Simulation summary

Fr2TaOCl5 (I4mm), (100) surface, 7.1 Å film by DFT-HSE06 => surface energy 0.07 J/m2
MgHgO2 (C2/c), (001) surface, 10.7 Å film by DFT-PBEsol => surface energy 0.40 J/m2
RhCu3Al6 (P3m1), (11-20) surface, 8.3 Å film by DFT-HSE06 (remark: doubtful: it includes the strain energy of another functional's geometry) => surface energy 1.37 J/m2
hexagonal VTaNa2Se4(11-20) (P-6m2), 8.6 Å film by MACE-MPA-0 (machine-learned potential) => surface energy 0.53 J/m2
triclinic AuLa3S6(110) (P-1), 14.2 Å film by r2SCAN+SOC (remark: doubtful: it includes the strain energy of another functional's geometry) => surface energy 0.58 J/m2
monoclinic GaNi8Pt2(110) (C2/m), 10.4 Å film by MACE-MPA-0 (machine-learned potential) => surface energy 2.34 J/m2
Sr2GaSbP (P21/m), (010) surface, 8.8 Å film by r2SCAN+SOC (remark: doubtful: it includes the strain energy of another functional's geometry) => surface energy 0.53 J/m2
monoclinic Ge2STe(010) (P21/m), 4.0 Å film by DFT-r2SCAN => surface energy 0.18 J/m2
orthorhombic Zn2Au2Ti(110) (Cmcm), 8.2 Å film by DFT-r2SCAN => surface energy 1.41 J/m2
IrSiTe (P21/c), (010) surface, 12.5 Å film by DFT-r2SCAN => surface energy 1.44 J/m2
tetragonal ZnCdMg2Se4(100) (I-42m), 8.9 Å film by DFT-r2SCAN => surface energy 1.16 J/m2
tetragonal NbGeAs(100) (P4/nmm), 8.9 Å film by DFT-HSE06 (remark: doubtful: it includes the strain energy of another functional's geometry) => surface energy 1.71 J/m2
La3Pd2Ag (R-3c), (11-20) surface, 7.7 Å film by DFT-r2SCAN (remark: doubtful: the cells may differ in a second way, such as a distortion that only some of them made, so their differences needn't come from the stated change) => surface energy 0.84 J/m2
tetragonal BaLi2SiTe4(100) (I-42m), 15.0 Å film by DFT-r2SCAN => surface energy 0.32 J/m2
rhombohedral AlGaSe3(11-20) (R3c), 6.4 Å film by DFT-PBEsol (remark: doubtful: the cells may differ in a second way, such as a distortion that only some of them made, so their differences needn't come from the stated change) => surface energy 0.40 J/m2
tetragonal Ag4Pd5Mg(101) (P4/mmm), 12.3 Å film by rMS-RPBEl (remark: doubtful: it includes the strain energy of another functional's geometry) => surface energy 1.34 J/m2
trigonal Zn2RbCsP2(11-20) (P-3m1), 4.1 Å film by DFT-HSE06 => surface energy 0.30 J/m2
orthorhombic Al2GaNiPd2Hf3(010) (Amm2), 6.1 Å film by DFT-PBEsol => surface energy 2.21 J/m2
orthorhombic Sc2SbS(001) (Pnma), 6.5 Å film by DFT-r2SCAN => surface energy 1.45 J/m2
tetragonal uranium oxysulfide (UOS) (P4/nmm), (100) face, 5.6 Å film by DFT-PBEsol => surface energy 1.13 J/m2
Ni3Al (Pmmn), (001) surface, 8.6 Å film by DFT-r2SCAN => surface energy 2.10 J/m2
YSc4Hf (Amm2), (010) surface, 9.8 Å film by DFT-PBEsol => surface energy 1.34 J/m2
KBr3 (R-3m), (11-20) surface, 10.6 Å film by PET-MAD-S 1.6+D3(BJ) (machine-learned potential) => surface energy 0.13 J/m2
TiAuAl (I4mm), (110) surface, 6.2 Å film by rVV10+SOC (remark: doubtful: it includes the strain energy of another functional's geometry) => surface energy 1.60 J/m2